Compound; Symmetry; Functional; Density of states within about 0.4 eV of the Fermi level [states/eV per atom]; Highest zone-centre vibration of the computed cell [cm⁻¹]
intermetallic Ti2AgLi; P4mm; PBE; 0.624; 335.2